We ran r2SCAN meta-GGA on Ti₂MoMn₂AlC₄ (P6̄m2, no. 187) and found that its bulk modulus B is 222 GPa. We ran r2SCAN+rVV10 on Cu₂MgMn₃O₈ (P4₃32, no. 212) and found that its bulk modulus B is 179 GPa. When MoCrB₄ (P3m1, no. 156) is calculated with r2SCAN meta-GGA, the bulk modulus B is 275 GPa. When Ti4VO5 (C2/m) is calculated with r2SCAN meta-GGA, the bulk modulus B is 198 GPa. We ran r2SCAN meta-GGA on Fe₂B₃ (P2₁/m, no. 11) and found that its bulk modulus B is 259 GPa. When spinel CuCo₂S₄ is calculated with r2SCAN meta-GGA, the bulk modulus B is 124 GPa. We ran r2SCAN meta-GGA on Ti₂Ta₅Mn (Pn3̄m, no. 224) and found that its bulk modulus B is 163 GPa. When SrCaAu₂As₂ (P6̄2m, no. 189) is calculated with r2SCAN+rVV10, the bulk modulus B is 71 GPa. When NaMoSi₂O₆ (P1̄, no. 2) is calculated with r2SCAN meta-GGA, the bulk modulus B is 123 GPa. We ran r2SCAN+rVV10 on Hg₄PoTe₃ (P3₁21, no. 152) and found that its bulk modulus B is 26 GPa. We ran r2SCAN meta-GGA on Ti₁₁Co₂NiC₁₁ (P4/mmm, no. 123) and found that its bulk modulus B is 242 GPa. When Zr₂Re₃Zn (P6₃/mmc, no. 194) is calculated with r2SCAN meta-GGA, the bulk modulus B is 223 GPa. We ran r2SCAN meta-GGA on antiperovskite La3AlN (Pm-3m) and found that its bulk modulus B is 69 GPa. We ran r2SCAN meta-GGA on ScMgCCl (P63mc) and found that its bulk modulus B is 85 GPa. When Fe₂Ti₄N₃ (P4/mmm, no. 123) is calculated with GGA-PBEsol, the bulk modulus B is 269 GPa. We ran r2SCAN meta-GGA on V₃MnGa₂N₂ (P6₃/mmc, no. 194) and found that its bulk modulus B is 158 GPa. We ran r2SCAN meta-GGA on V₂O₅ (C2/c, no. 15) and found that its bulk modulus B is 27 GPa. As measured, V2O5 (Pmmn) has a bulk modulus of 50 GPa. We ran r2SCAN meta-GGA on NiAl2 (P-62m) and found that its bulk modulus B is 141 GPa. We ran r2SCAN meta-GGA on ZnAl₂S₄ (P1, no. 1) and found that its bulk modulus B is 20 GPa. When Pt₃Hg₂Se₂ (R3̄m, no. 166) is calculated with r2SCAN meta-GGA, the bulk modulus B is 85 GPa. When K₂Nb₃SbO₁₁ (P1, no. 1) is calculated with r2SCAN meta-GGA, the bulk modulus B is 159 GPa. When Na₂Mg(SO₃)₂·2H₂O (P1̄, no. 2) is calculated with r2SCAN+rVV10, the bulk modulus B is 34 GPa. We ran r2SCAN+rVV10 on FeCN₄H₇S (P1̄, no. 2) and found that its bulk modulus B is 21 GPa. We ran r2SCAN+U on Al₃MoO₆ (R3, no. 146) and found that its bulk modulus B is 234 GPa. We ran r2SCAN meta-GGA on Sr3MnO4 (Pmn21) and found that its bulk modulus B is 94 GPa. When Ti₂VCN₂ (R3m, no. 160) is calculated with r2SCAN meta-GGA, the bulk modulus B is 295 GPa. We ran r2SCAN meta-GGA on BeS (P6₃mc, no. 186) and found that its bulk modulus B is 97 GPa. In the lab, BeS (F-43m) shows a bulk modulus of 105 GPa. We ran r2SCAN meta-GGA on TmScS₃ (R3c, no. 161) and found that its bulk modulus B is 84 GPa. When CaY₂Ti₂O₇ (Cm, no. 8) is calculated with r2SCAN+U, the bulk modulus B is 157 GPa. We ran r2SCAN meta-GGA on MgSiF₆ (P3̄1c, no. 163) and found that its bulk modulus B is 79 GPa. We ran r2SCAN meta-GGA on LiBe₄N₃ (P2₁, no. 4) and found that its bulk modulus B is 156 GPa. When Cr₂Mn₂Fe₂Si₅ (Ibam, no. 72) is calculated with GGA-PBEsol, the bulk modulus B is 217 GPa.